Calculated properties

r2SCAN+SOC predicts that conduction electrons in barium phosphide (Ba₅P₄) [#64] (remark: The undoped crystal's own electrons and holes change the coefficient by 10 μV/K or more up to 10¹⁸ per cm³ at 900 K, and the second set's often at heavier doping and lower temperature too. Those values hang on the gap, and on giving electrons and holes the same relaxation time. r2SCAN usually makes a gap too narrow. HSE06 gives these bands a gap of 1.52 eV) has a Seebeck coefficient at 900 K (doping 1e+18 per cm³) of -300 μV/K, a Seebeck coefficient at 900 K (doping 1e+19 per cm³) of -584 μV/K, a Seebeck coefficient at 900 K (doping 1e+20 per cm³) of -395 μV/K and a Seebeck coefficient at 900 K (doping 1e+21 per cm³) of -192 μV/K.
r2SCAN+SOC predicts that electrons in Ag2GeS3 [Cmc21] has a Seebeck coefficient at 900 K (doping 1e+18 per cm³) of -425 μV/K, a Seebeck coefficient at 900 K (doping 1e+19 per cm³) of -244 μV/K and a Seebeck coefficient at 900 K (doping 1e+20 per cm³) of -96 μV/K.
HSE06+SOC predicts that electrons in ScBr3 [R-3] has a Seebeck coefficient at 900 K (doping 1e+18 per cm³) of -833 μV/K, a Seebeck coefficient at 900 K (doping 1e+19 per cm³) of -634 μV/K, a Seebeck coefficient at 900 K (doping 1e+20 per cm³) of -436 μV/K and a Seebeck coefficient at 900 K (doping 1e+21 per cm³) of -235 μV/K.
r2SCAN+SOC gives holes in LuY7O12 [I212121] (remark: The holes are so heavy that they may hop rather than move in bands, which the calculation assumes) a Seebeck coefficient at 900 K (doping 1e+18 per cm³) of 808 μV/K, a Seebeck coefficient at 900 K (doping 1e+19 per cm³) of 609 μV/K, a Seebeck coefficient at 900 K (doping 1e+20 per cm³) of 411 μV/K and a Seebeck coefficient at 900 K (doping 1e+21 per cm³) of 216 μV/K.
HSE06+SOC predicts that p-type conduction in CaCO₃-IIIb has a Seebeck coefficient at 900 K (doping 1e+18 per cm³) of 797 μV/K, a Seebeck coefficient at 900 K (doping 1e+19 per cm³) of 599 μV/K, a Seebeck coefficient at 900 K (doping 1e+20 per cm³) of 401 μV/K and a Seebeck coefficient at 900 K (doping 1e+21 per cm³) of 203 μV/K.
HSE06+SOC predicts that holes in RhAs2 [P21/c] has a Seebeck coefficient at 900 K (doping 1e+18 per cm³) of 204 μV/K, a Seebeck coefficient at 900 K (doping 1e+19 per cm³) of 418 μV/K, a Seebeck coefficient at 900 K (doping 1e+20 per cm³) of 299 μV/K and a Seebeck coefficient at 900 K (doping 1e+21 per cm³) of 118 μV/K.
r2SCAN+SOC gives p-type conduction in Sc₆TeO₁₂ [#148] a Seebeck coefficient at 900 K (doping 1e+18 per cm³) of 874 μV/K, a Seebeck coefficient at 900 K (doping 1e+19 per cm³) of 676 μV/K, a Seebeck coefficient at 900 K (doping 1e+20 per cm³) of 477 μV/K and a Seebeck coefficient at 900 K (doping 1e+21 per cm³) of 279 μV/K.
r2SCAN+SOC predicts that p-type conduction in hafnium selenide (HfSe₃) [#11] (remark: The undoped crystal's own electrons and holes change the coefficient by 10 μV/K or more up to 10¹⁹ per cm³ at 600 K and up to 10²⁰ at 900 K, and the second set's often at heavier doping and lower temperature too. Those values, of which some even have their sign reversed, hang on the gap, and on giving electrons and holes the same relaxation time. r2SCAN usually makes a gap too narrow. HSE06 gives these bands a gap of 0.79 eV) has a Seebeck coefficient at 900 K (doping 1e+18 per cm³) of -200 μV/K, a Seebeck coefficient at 900 K (doping 1e+19 per cm³) of -113 μV/K, a Seebeck coefficient at 900 K (doping 1e+20 per cm³) of 218 μV/K and a Seebeck coefficient at 900 K (doping 1e+21 per cm³) of 111 μV/K.
HSE06+SOC gives conduction electrons in silver scandium titanium sulfide (Ag₃Sc₃TiS₈) [#166] a Seebeck coefficient at 900 K (doping 1e+18 per cm³) of -803 μV/K, a Seebeck coefficient at 900 K (doping 1e+19 per cm³) of -607 μV/K, a Seebeck coefficient at 900 K (doping 1e+20 per cm³) of -408 μV/K and a Seebeck coefficient at 900 K (doping 1e+21 per cm³) of -209 μV/K.
HSE06+SOC predicts that conduction electrons in titanium tin oxide (TiSn₂O₆) [#136] has a Seebeck coefficient at 900 K (doping 1e+18 per cm³) of -665 μV/K, a Seebeck coefficient at 900 K (doping 1e+19 per cm³) of -467 μV/K, a Seebeck coefficient at 900 K (doping 1e+20 per cm³) of -275 μV/K and a Seebeck coefficient at 900 K (doping 1e+21 per cm³) of -124 μV/K.
HSE06+SOC gives holes in MgHg2Cd2Te5 [I-4m2] a Seebeck coefficient at 900 K (doping 1e+18 per cm³) of 485 μV/K, a Seebeck coefficient at 900 K (doping 1e+19 per cm³) of 414 μV/K, a Seebeck coefficient at 900 K (doping 1e+20 per cm³) of 225 μV/K and a Seebeck coefficient at 900 K (doping 1e+21 per cm³) of 76 μV/K.
HSE06+SOC gives conduction electrons in strontium zirconium vanadium oxide (SrZrV₂O₈) [#12] a Seebeck coefficient at 900 K (doping 1e+18 per cm³) of -671 μV/K, a Seebeck coefficient at 900 K (doping 1e+19 per cm³) of -473 μV/K, a Seebeck coefficient at 900 K (doping 1e+20 per cm³) of -277 μV/K and a Seebeck coefficient at 900 K (doping 1e+21 per cm³) of -97 μV/K.
HSE06+SOC predicts that conduction electrons in stibnite Sb₂S₃ [#62] has a Seebeck coefficient at 900 K (doping 1e+18 per cm³) of -640 μV/K, a Seebeck coefficient at 900 K (doping 1e+19 per cm³) of -442 μV/K, a Seebeck coefficient at 900 K (doping 1e+20 per cm³) of -246 μV/K and a Seebeck coefficient at 900 K (doping 1e+21 per cm³) of -71 μV/K.
r2SCAN+SOC gives p-type conduction in Ag₂GeTe₃ [#36] (remark: The undoped crystal's own electrons and holes change the coefficient by 10 μV/K or more up to 10¹⁸ per cm³ at 300 K, up to 10¹⁹ at 600 K and up to 10²⁰ at 900 K, and the second set's often at heavier doping and lower temperature too. Those values, of which some even have their sign reversed, hang on the gap, and on giving electrons and holes the same relaxation time. r2SCAN usually makes a gap too narrow. HSE06 gives these bands a gap of 0.44 eV) a Seebeck coefficient at 900 K (doping 1e+18 per cm³) of 0 μV/K, a Seebeck coefficient at 900 K (doping 1e+19 per cm³) of 37 μV/K, a Seebeck coefficient at 900 K (doping 1e+20 per cm³) of 189 μV/K and a Seebeck coefficient at 900 K (doping 1e+21 per cm³) of 97 μV/K.
r2SCAN+SOC gives p-type conduction in low-cristobalite AlPO₄ a Seebeck coefficient at 900 K (doping 1e+18 per cm³) of 836 μV/K, a Seebeck coefficient at 900 K (doping 1e+19 per cm³) of 638 μV/K, a Seebeck coefficient at 900 K (doping 1e+20 per cm³) of 440 μV/K and a Seebeck coefficient at 900 K (doping 1e+21 per cm³) of 246 μV/K.
r2SCAN+SOC gives conduction electrons in bismuth copper oxide (BiCuO₂) [#11] (remark: The undoped crystal's own electrons and holes change the coefficient by 10 μV/K or more up to 10¹⁸ per cm³ at 900 K, and the second set's often at heavier doping and lower temperature too. Those values hang on the gap, and on giving electrons and holes the same relaxation time. r2SCAN usually makes a gap too narrow. HSE06 gives these bands a gap of 1.75 eV) a Seebeck coefficient at 900 K (doping 1e+18 per cm³) of -476 μV/K, a Seebeck coefficient at 900 K (doping 1e+19 per cm³) of -357 μV/K, a Seebeck coefficient at 900 K (doping 1e+20 per cm³) of -180 μV/K and a Seebeck coefficient at 900 K (doping 1e+21 per cm³) of -88 μV/K.
HSE06+SOC predicts that conduction electrons in copper phosphide (Cu₂P₇) [#12] has a Seebeck coefficient at 900 K (doping 1e+18 per cm³) of -654 μV/K, a Seebeck coefficient at 900 K (doping 1e+19 per cm³) of -458 μV/K, a Seebeck coefficient at 900 K (doping 1e+20 per cm³) of -265 μV/K and a Seebeck coefficient at 900 K (doping 1e+21 per cm³) of -100 μV/K.
r2SCAN+SOC gives p-type conduction in orpiment (As₂S₃) a Seebeck coefficient at 900 K (doping 1e+18 per cm³) of 717 μV/K, a Seebeck coefficient at 900 K (doping 1e+19 per cm³) of 519 μV/K, a Seebeck coefficient at 900 K (doping 1e+20 per cm³) of 322 μV/K and a Seebeck coefficient at 900 K (doping 1e+21 per cm³) of 143 μV/K.
r2SCAN+SOC predicts that electrons in hexagonal GeSb2Te4 [R-3m] (remark: The undoped crystal's own electrons and holes change the coefficient by 10 μV/K or more up to 10¹⁸ per cm³ at 300 K, up to 10¹⁹ at 600 K and up to 10²⁰ at 900 K, and the second set's often at heavier doping and lower temperature too. Those values, of which some even have their sign reversed, hang on the gap, and on giving electrons and holes the same relaxation time. r2SCAN usually makes a gap too narrow. HSE06 gives these bands a gap of 0.21 eV) has a Seebeck coefficient at 900 K (doping 1e+18 per cm³) of 39 μV/K, a Seebeck coefficient at 900 K (doping 1e+19 per cm³) of -14 μV/K, a Seebeck coefficient at 900 K (doping 1e+20 per cm³) of -190 μV/K and a Seebeck coefficient at 900 K (doping 1e+21 per cm³) of -137 μV/K.
HSE06+SOC predicts that p-type conduction in gallium aluminum nitride (Ga₂AlN₃) [#44] has a Seebeck coefficient at 900 K (doping 1e+18 per cm³) of 792 μV/K, a Seebeck coefficient at 900 K (doping 1e+19 per cm³) of 593 μV/K, a Seebeck coefficient at 900 K (doping 1e+20 per cm³) of 396 μV/K and a Seebeck coefficient at 900 K (doping 1e+21 per cm³) of 207 μV/K.
r2SCAN+SOC gives p-type conduction in ordered Ba₀.₅Ca₀.₅As [#187] (remark: The undoped crystal's own electrons and holes change the coefficient by 10 μV/K or more up to 10¹⁸ per cm³ at 300 K, up to 10¹⁹ at 600 K and up to 10²⁰ at 900 K, and the second set's often at heavier doping and lower temperature too. Those values, of which some even have their sign reversed, hang on the gap, and on giving electrons and holes the same relaxation time. r2SCAN usually makes a gap too narrow. HSE06 gives these bands a gap of 0.44 eV) a Seebeck coefficient at 900 K (doping 1e+18 per cm³) of -125 μV/K, a Seebeck coefficient at 900 K (doping 1e+19 per cm³) of -92 μV/K, a Seebeck coefficient at 900 K (doping 1e+20 per cm³) of 158 μV/K and a Seebeck coefficient at 900 K (doping 1e+21 per cm³) of 126 μV/K.
HSE06+SOC predicts that conduction electrons in monoclinic NbAlO₄ [#12] has a Seebeck coefficient at 900 K (doping 1e+18 per cm³) of -751 μV/K, a Seebeck coefficient at 900 K (doping 1e+19 per cm³) of -553 μV/K, a Seebeck coefficient at 900 K (doping 1e+20 per cm³) of -355 μV/K and a Seebeck coefficient at 900 K (doping 1e+21 per cm³) of -168 μV/K.
r2SCAN+SOC gives p-type conduction in CdC₂O₄ [#14] a Seebeck coefficient at 900 K (doping 1e+18 per cm³) of 826 μV/K, a Seebeck coefficient at 900 K (doping 1e+19 per cm³) of 627 μV/K, a Seebeck coefficient at 900 K (doping 1e+20 per cm³) of 429 μV/K and a Seebeck coefficient at 900 K (doping 1e+21 per cm³) of 231 μV/K.
r2SCAN+SOC predicts that p-type conduction in strontium lanthanum tantalum nitride (Sr₂LaTaN₄) [#31] has a Seebeck coefficient at 900 K (doping 1e+18 per cm³) of 763 μV/K, a Seebeck coefficient at 900 K (doping 1e+19 per cm³) of 565 μV/K, a Seebeck coefficient at 900 K (doping 1e+20 per cm³) of 367 μV/K and a Seebeck coefficient at 900 K (doping 1e+21 per cm³) of 179 μV/K.